Computed values

monoclinic HfO$_{2}$ [P2$_{1}$/c], interstitial Ru, spin state with total moment 1 μB for defect charge +1 and 0 μB for defect charge 0 by HISS (remark: such values missed their lab check) => spectral width of the emission at T = 0 K (e⁻ capture, initial q = +1) 0.50 eV